Compound	Symmetry	System	Method	Remark	Result
beta-silicon nitride	#176	defect pair of a carbon atom occupying a silicon lattice site and a hafnium atom occupying a silicon lattice site, charge -1, spin 1/2, about Cs symmetry, nucleus: Si with 4 N at 1.73 to 1.74 Å, 2.65 Å from the atom with the most spin, mean of 2 alike	PBEsol on HSE06 geometries	the isotropic part lacks core polarization	isotropic ²⁹Si hyperfine parameter A_iso -29.1 MHz; anisotropic ²⁹Si hyperfine constant b (A∥ = a + 2b) -1.92 MHz
Cl adsorbed at the Ni termination of δ-Ni2Si(100) (b < a < c axis convention) in the presence of 3.8 pre-adsorbed N(CH3)2 per nm²	-	cell cross-section 1.05 nm^2	optB88-vdW//rev-vdW-DF2	the same calculation in rev-vdW-DF2 missed its lab check on clean surfaces; the layer rearranges into a higher form than its reference, and a lower one may exist	adsorption energy E_ads (negative = bound) -3.17 eV; adsorption energy difference from the bare surface (positive if weaker) 0.34 eV
ordered Ga0.25Al0.75P	#215	oxygen atom occupying a phosphorus lattice site, ordered alloy	DD-RSH-CAM	a charge may not be stable; this method missed its lab check on levels	zero-phonon energy for hole capture at a centre of charge 0 1.72 eV; lattice relaxation energy for hole capture by the 0 charge state 0.54 eV; mean phonon energy Eph for capture of a hole by the 0 charge state 33 meV; lower-bound Huang-Rhys factor for capture of a hole by the defect with charge 0 16.5; classical activation barrier to radiationless hole capture at a centre of charge 0 0.65 eV; peak emission energy Eem for hole capture at charge 0 (if radiative) 1.19 eV
Si–Cl bond scission by OH⁻(aq) in the Si(SiH3)3–Cl cluster representing a halogen-etched Si surface	-	direct mechanism with no adduct intermediate, 2 additional explicit waters, etchant concentration 1 mol/L	DLPNO-CCSD(T)/CBS//B3LYP-D4 plus ωB97M-V/SMD solvation	this method missed its lab check	ΔG of the reactant complex vs. separated reactants (25 °C) 34.6 kJ/mol; ΔG of the product complex vs. separated reactants (25 °C) -84.2 kJ/mol
zinc-blende gallium arsenide	#216	defect pair of arsenic on the gallium site and a carbon atom occupying an arsenic lattice site, minimum-energy configuration at every charge state	hybrid DFT (HSE06)	-	(0/-) CTL above the VBM 1.01 eV; pressure coefficient of the energy separation from the VBM up to the (0/-1) level 27 meV/GPa; pressure coefficient of EC − ε(0/-1) 90 meV/GPa
CH3CH2OH* → CH3CH2O* + H* on Ir(111) at an hfac precoverage of 1.9 nm⁻²	-	1.61 nm² cell, hfac: hexafluoroacetylacetonate	harmonic transition-state theory on RPBE//rev-vdW-DF2	any barrier to entering the layer is left out	log10(sr) at 300 °C, with sr the reactive sticking coefficient without blocking by the layer -12.7
CHCHCCHCHCC adsorbed on Al-terminated NiAl(100)	-	-	RPBE//rev-vdW-DF2	the same calculation in rev-vdW-DF2 missed its lab check	formation energy (reference species: CH4(g), H2(g)) 9.15 eV
InGaZnO4 in non-crystalline form	-	reaction Zn-O + H2S → Zn-SH + H-O of one molecule with one Zn-O bond, at a representative 2.01 Å Zn–O bond, attacked Zn coordinated by 4 O, leaving O by 2 Zn and 2 In at 107°, 118° and 127° to the bond	r2SCAN+rVV10	a learned potential made the glass; other bonds change too; the molecule falls apart with no barrier	ZPE correction to ΔE_rxn (relative to the separated gas molecule and glass) 0.18 eV
surface reaction AlCl(a) → Al(a) + Cl(a) over Al/Rh-terminated RhAl(110) precovered by O at 8.9 per nm²	-	cell cross-section 1.01 nm^2	r2SCAN+rVV10//rev-vdW-DF2	this method puts whole depositions too far uphill; the surface itself rearranges; the layer rearranges into a higher form than its reference, and a lower one may exist; may include a further rebuilding of the surface	reaction energy E_rxn, non-interacting separate adsorbates 0.37 eV
A-lanthanum oxide	-	titanium atom occupying a lanthanum lattice site, N↑ − N↓ equivalent to 1 μB at q = 0 and 0 μB at q = -1, higher-lying local minimum at q = 0	HISS	the spin is unsure; a lower electronic state was found; one vibration describes it poorly; such values missed their lab check	SHR in charge state 0, from the geometry of charge state -1 42; accepting-mode phonon energy ħΩ for charge state 0, along the 0/-1 configuration coordinate 26 meV; SHR in charge state -1, from the geometry of charge state 0 77; accepting-mode phonon energy ħΩ for charge state -1, along the 0/-1 configuration coordinate 19 meV
Ga3≡N• dangling bond near the HfO2/GaN(0001) interface	-	1.2 Å into the GaN from interface 2, the N face, (000-1), of GaN against HfO2, total charge 0, reaction: N• + H2 → N-H + H	RPBE	one path at one site in one model; the released atom ends up bonded, not free; not checked against measurements	formation energy of the initial state from the neutral dangling bond and gas-phase H2 1.36 eV; ΔETS vs. DB⁰ + H2(g) 1.58 eV
amorphous SiO2 with 4.1 OH per nm²	-	band of the antisymmetric C-H stretch of CH3 bonded to C (4 modes per cell) at the reacting site after the step O-H* + SiMe3(NEt2) → O-SiMe2(NEt2)* + CH4, 1.5 nm² cell	rev-vdW-DF2	such values missed their lab check in r2SCAN+rVV10; one small patch, and a learned potential made the glass; the product may have lower forms	intensity-weighted centroid of the harmonic frequencies 3016 cm-1
amorphous indium zinc oxide with an atomic In:Zn ratio of 2:1	-	O atom (neighbours Zn at 2.04 Å (which has 4 O), In at 2.17 Å (5 O), In at 2.18 Å (5 O), In at 2.50 Å (5 O); 2.21 Å from the defect) at an O vacancy (charge +2; the missing O was bonded to 3 In and 1 Zn; nearest metals Zn at 2.1 Å, In at 2.4 Å, In at 2.5 Å, In at 3.0 Å and Zn at 3.7 Å)	r2SCAN with half a core hole	such values missed their lab check; a learned potential made the glass; includes a lasting rearrangement of the glass	O K-edge XANES onset shift (same atom, with defect minus without) -0.07 eV; O K-edge absorption centroid shift relative to the same atom without the defect -0.14 eV
S on Si's site with added H near the interface of pseudomorphic Si0.75Ge0.25 on Si(001)	-	depth in Si0.75Ge0.25 = 3.3 Å, relative to interface 1	DFT (r2SCAN)	one site in one model; not checked against measurements	E_bind of H (isolated-atom reference, positive = stable against loss of the atom), same charge +1 with and without the atom 2.54 eV; E_bind of H (isolated-atom reference, positive = stable against loss of the atom), same charge 0 with and without the atom 2.43 eV; hydrogen binding energy referenced to the free atom (Fermi energy at the Si0.75Ge0.25 valence-band maximum, positive if favourable) 2.54 eV; binding energy relative to an isolated H atom with the Fermi level at midgap of Si0.75Ge0.25 (positive = bound) 2.54 eV; H binding energy relative to the gas-phase atom (positive when bound, electron chemical potential at the Si0.75Ge0.25 CBM) 2.43 eV
reaction SiH2Cl2* → SiH2Cl* + Cl* on Si-terminated CoSi2(111) precovered with 3.6 CO per nm²	-	cell cross-section 1.12 nm^2	optB88-vdW//rev-vdW-DF2	not checked against measurements	reaction energy E_rxn, non-interacting separate adsorbates -0.25 eV
an extra N atom in amorphous W2C	-	in one cell, at the most stable site, with nearby atoms W 2.05, W 2.05, W 2.06, W 2.09, W 2.13 Å away, without zero-point energy	RPBE on rescaled r2SCAN geometries	not checked against measurements; a learned potential made the glass	solution energy E_sol at the lowest-energy site (per atom, referenced to N2 gas) -0.73 eV
monoclinic (P21/c) ZrO2 with Ca on 6.25% of the cation sites and Mo on 6.25% of the cation sites	-	stress-free, one quasi-random Zr28Ca2Mo2O64 cell	DFT (LDA)	not checked against measurements	orientationally averaged ε∞ 5.53
θ-alumina	#12	La(i) diffusion, path: the lowest for long-range travel along one line, charge +3	hybrid DFT (HSE06)	a rival form or path lies close; not checked against measurements	lowest principal value of the elastic dipole difference, saddle point minus orientation-averaged ground state (positive = expansive) -4.9 eV; ΔP2 (ΔP1 ≤ ΔP2 ≤ ΔP3), principal values of the saddle-point elastic dipole minus the orientation-averaged ground-state dipole, positive = expansive 5.6 eV; highest principal value of the activation elastic dipole tensor (saddle point minus orientation-averaged ground state, positive for expansion) 21.4 eV
product complex of the vapor-phase ligand redistribution Rh(CH2CHCH2)3 + GeH4 → RhH(CH2CHCH2)2 + GeH3CH2CHCH2	-	multiplicity = 1	ωB97M-V//ωB97X-D3(BJ)	not checked against measurements	enthalpy at 298 K with respect to the infinitely separated reactants -9.1 kJ/mol
CoAl (cobalt aluminide)	#221	V_Al–He complex, helium with 8 Co and 6 Al in its coordination shell	DFT (r2SCAN)	run without spin, though r2SCAN would give the crystal moments	smallest ħω of the three localized He modes in a rigid host lattice 63 meV; second-lowest of the three local vibrational mode energies of He (host atoms fixed) 63 meV; highest He vibrational frequency ħω in the rigid-lattice approximation 63 meV
gas-phase dissociation MnCp(CO)2(OH2)⁺ → Mn(CO)2(OH2)⁺ + Cp	-	-	ωB97M-V//ωB97X-D3(BJ)	not checked against measurements; the double hybrid and the other functionals disagree	dissociation energy at 0 K 3.08 eV
wurtzite aluminum nitride	#186	defect pair of a calcium atom occupying an aluminum lattice site and a hafnium atom occupying an aluminum lattice site, charge 0, atom: Ca with 4 N at 2.19 to 2.23 Å, part of the defect	PBEsol ΔSCF on r2SCAN geometries	such values missed their lab check, which had only other elements	Ca 2p XPS chemical shift vs. Ca on the Al site (q = -1) 0.62 eV
the reaction Cu(hfac)(vtms)(g) + 2 Al(CH3)3(g) → CuAl(s) + Al(hfac)(CH3)2(g) + vtms(g) + 1/2 CH3CCH(g) + 5/2 CH4(g)	-	hfac: hexafluoroacetylacetonate, vtms: vinyltrimethylsilane, SiC5H12	ωB97M(2) with measured sublimation enthalpies and rev-vdW-DF2's formation energy of the solid	the same calculation in ωB97M-V missed its lab check	ΔrH(298 K) -2.23 eV
wurtzite GaN	P63mc	Li on Ga's site next to interstitial Li, charge +1, spin 1, about Cs symmetry, nucleus: Li with 3 N at 1.96 to 2.04 Å, 1 Li at 2.09 Å and 4 Ga at 2.43 to 2.63 Å, part of the defect, 1.96 Å from the atom with the most spin	hybrid DFT (HSE06)	-	isotropic HFCC of ⁷Li 5.11 MHz; anisotropic ⁷Li hyperfine constant b (A∥ = a + 2b) 2.03 MHz; ⁷Li quadrupole coupling constant (QCC) -0.27 MHz; η_EFG 0.19; N↑ − N↓ in the atom's Voronoi cell 0.031 electrons; spin-up minus spin-down s occupation in the atom's PAW sphere 0.001 electrons
amorphous SrTiO3	-	reaction Ti-O + H2 → Ti-H + H-O of one molecule with one Ti-O bond, at one 1.79 Å bond picked for a low transition state, with the attacked Ti bonded to 5 O, and the leaving O to 1 Ti and 3 Sr at angles of 108°, 119° and 131° to the bond	rev-vdW-DF2 on r2SCAN+rVV10 geometries	the same calculation in r2SCAN+rVV10 missed its lab check on reaction energies; a learned potential made the glass; other bonds change too; the search is unsure in glasses with a metal; reducing the cations instead may be far more favourable; the attacked bond doesn't fully break	energy of reaction from the separated gas molecule and glass, negative when energetically favored 0.38 eV
otherwise hydrogen-terminated Si(111) surface	-	band of the Si-H stretch of SiH bonded to three Si (2 modes per cell) beside the reacting site before the step SiH2Cl2(g) → SiHCl2* + H* (at two neighbouring top atoms (bare Si and bare Si)), supercell cross-section 1.2 nm²	rev-vdW-DF2	-	intensity-weighted centroid of the harmonic frequencies 2072 cm-1
surface decomposition of CHCHCHC* to CCHCHC* + H* on the Al termination of Ni2Al3(10-11)	-	-	optB88-vdW//rev-vdW-DF2	the same calculation in rev-vdW-DF2 missed its lab check	Ea from the adsorbed reactant 1.68 eV
a-InGaZnO (In:Ga:Zn = 3:2:1)	-	Ga atom (bonded to 5 O; 3.05 Å from the defect) at interstitial H (charge +1; as a hydroxyl; nearest metals Ga at 2.4 Å, In at 2.6 Å, Ga at 2.7 Å, Ga at 3.1 Å and Ga at 3.2 Å)	DFT (r2SCAN)	not checked against measurements; a learned potential made the glass; includes a lasting rearrangement of the glass; without the cell's charged background, about 0.2 eV higher per unit of positive charge; with the core hole its sign may differ	initial-state Ga 1s core-level shift (CLS) from the mean Ga binding energy in the defect-free film 0.09 eV; defect-induced initial-state shift in the Ga 1s binding energy of the same atom 0.09 eV
Mo	Im-3m	Cl-N pair (Cl on Mo's site and interstitial N), 108-site supercell	PBEsol on rescaled r2SCAN geometries	not checked against measurements; the interaction reaches far, so further shells and periodic images may matter; only an order of magnitude, with no vibrational entropy	log10 of the equilibrium association constant K = [XY]/([X][Y]) in dilute solution at 100 °C (pair and free-solute concentrations per host atom) 15.8; log10 of the equilibrium association constant K = [XY]/([X][Y]) in dilute solution at 400 °C (pair and free-solute concentrations per host atom) 8.6
monoclinic hafnium oxide	-	defect pair of a nitrogen atom occupying an oxygen lattice site and an yttrium atom occupying a hafnium lattice site, charge -1, spin 1/2, on the O site with 4 Hf at a mean 2.20 Å, about C1 symmetry, nucleus: Hf with 6 O at 2.06 to 2.24 Å and 1 N at 2.22 Å, 2.22 Å from the atom with the most spin	DD-PBE0 on HSE06 geometries	this charge is never the stable one; the isotropic part lacks core polarization	A_iso(¹⁷⁷Hf) -18.2 MHz; ¹⁷⁷Hf anisotropic hyperfine parameter b (A∥ = a + 2b) -0.90 MHz
Al(CH3)2Cl* → Al(CH3)Cl* + CH3* on Al-terminated Al3Ti(110) with 17.1 preadsorbed Al atoms/nm²	-	cell cross-section 1.4 nm^2	harmonic transition-state theory on r2SCAN+rVV10//rev-vdW-DF2	the same calculation in rev-vdW-DF2 missed its lab check on clean surfaces' barriers; the barrier may be too high, as the path starts above the reactants' lowest state; may be too fast, as any rise to the separated fragments isn't counted	log10 of the forward rate coefficient in s⁻¹ at 200 °C 9.9; log10 of the forward rate coefficient in s⁻¹ at 300 °C 10.3; log10 of the forward rate coefficient in s⁻¹ at 400 °C 10.6; log10 of the reactive sticking coefficient at 300 °C -0.1
rhombohedral LaAlO3	R-3c	interstitial Ca, in the lowest form on its migration path	DFT (r2SCAN)	rough, as the host's stress is far from linear; a rival form or path lies close; not checked against measurements	defect relaxation volume in charge state +2 at EF = E_VBM 25.2 Å^3; relaxation volume in charge state +2 with the Fermi level at the conduction band minimum 23.3 Å^3